DFT results

Sc5Ir6Al (space group Immm); DFT-r2SCAN; closest Sc–Ir contact distance: 2.70 Å; closest Ir–Al contact distance: 2.71 Å
Sc2Pt2Ge3 (space group Cmcm); DFT-r2SCAN; dNN(Ge–Ge): 2.39 Å; closest Pt–Ge contact distance: 2.43 Å; closest Sc–Ge contact distance: 2.87 Å
LaAu4In3 (space group R-3m); DFT-r2SCAN; closest Au–In contact distance: 2.80 Å; closest La–Au contact distance: 3.16 Å
FrNd(SO4)2 (space group P-3); DFT-r2SCAN; closest S–O contact distance: 1.45 Å; closest Nd–O contact distance: 2.35 Å; closest Fr–O contact distance: 3.33 Å
Ba2SrTi2O7 (space group I4/mmm); DFT-r2SCAN; closest Ti–O contact distance: 1.96 Å; closest Sr–O contact distance: 2.76 Å; closest Ba–O contact distance: 2.78 Å
Y6InAl2 (space group Immm); DFT-r2SCAN; dNN(Al–Al): 2.58 Å; closest Y–Al contact distance: 2.95 Å; closest Y–In contact distance: 3.24 Å
Sc2NiSi (space group P21/m); DFT-r2SCAN; closest Ni–Si contact distance: 2.43 Å; closest Sc–Ni contact distance: 2.69 Å
CsTiVF6 (space group Imma); r2SCAN+U; closest Ti–F contact distance: 1.96 Å; closest V–F contact distance: 2.05 Å; closest Cs–F contact distance: 3.06 Å
Ta2NbMn9 (space group P1); DFT-r2SCAN; dNN(Mn–Mn): 2.36 Å; closest Nb–Mn contact distance: 2.76 Å; closest Ta–Mn contact distance: 2.78 Å
Rb3Lu(BO3)2 (space group P-3m1); DFT-r2SCAN; closest B–O contact distance: 1.39 Å; closest Lu–O contact distance: 2.24 Å; closest Rb–O contact distance: 2.83 Å
Ca7Ga3N2 (space group Cmmm); DFT-r2SCAN; closest Ca–N contact distance: 2.31 Å; dNN(Ga–Ga): 2.90 Å; closest Ca–Ga contact distance: 3.16 Å
La2ScIn (space group I4/mmm); DFT-r2SCAN; dNN(La–La): 3.39 Å; closest Sc–In contact distance: 3.39 Å